According to optB88-vdW+SOC, Mn3CrAl2B4 (space group Cm, no. 8) (remark: doubtful: it includes the strain energy of another functional's geometry) has an energy of mixing from Mn2AlB2 and Cr2AlB2 in the Cmmm structure of -2.73 meV/atom.